Computed values

ωB97X-D3(BJ) predicts that the gas-phase ligand exchange ScCp2Cl + AlCl3 → ScCpCl2 + AlCpCl2 has a length of the new scandium–chlorine bond in the first reaction product of 2.30 Å, a Mayer bond index for the Sc-Cl bond formed in the first product of 1.04, a net atomic charge of Sc in the first product by Hirshfeld partitioning of 0.54 e, a distance between the newly bonded Al and C atoms in the second product of 2.19 Å, an Al-C Mayer BO (bond formed, product 2) of 2.18 and a Hirshfeld atomic charge of Al in the second reaction product of 0.46 e.

r2SCAN molecular dynamics predicts that the recoil ejection of Br from the surface of hydroxylated monoclinic HfO2(001), with 7.6 bridging OH per nm², then modified (OH replaced by Br: 0.9 per nm²) (1.06 nm² slab at 0 K, outermost Br with 1 bond to substrate Hf, launched at 5.766 eV along the outward normal, single run) has a kinetic energy of Br along the surface normal at t = 14.8 fs of 5.33 eV, a kinetic energy of Br along the surface normal at t = 28.3 fs of 4.71 eV, a kinetic energy of Br along the surface normal at t = 43.3 fs of 4.12 eV, a kinetic energy of Br along the surface normal at t = 59.8 fs of 3.59 eV and a kinetic energy of Br along the surface normal at t = 77.8 fs of 3.13 eV.

r²SCAN predicts that an O atom (bonded to 3 In and 1 Zn; 3.88 Å from the defect) at interstitial H (charge -1; as a hydroxyl; nearest metals Zn at 2.4 Å, Zn at 2.9 Å, In at 2.9 Å, Zn at 2.9 Å and In at 3.0 Å) in amorphous indium zinc oxide with an atomic In:Zn ratio of 1:3 (remark: such values missed their lab check; a learned potential made the glass; it may ionize in a larger cell; metals trap two of the electrons, and in HSE06 such forms are almost never as stable as charge +1; includes a lasting rearrangement of the glass) has a ¹⁷O quadrupole coupling C_Q (eQV_zz/h) of 4.00 MHz and an EFG asymmetry parameter η of 0.54.

rev-vdW-DF2 predicts that CH₂C(O)CHCCH(ads) on RuAl(110) with Al/Ru termination has a shortest C–Ru bond length between adsorbate and surface of 2.04 Å, a shortest C–Al bond length between adsorbate and surface of 2.22 Å, a shortest O–Al bond length between adsorbate and surface of 1.87 Å, a shortest O–Ru bond length between adsorbate and surface of 2.31 Å, a r_max(C–C), adsorbate-internal bonds of 1.46 Å and a C–O bond distance in the adsorbate of 1.38 Å.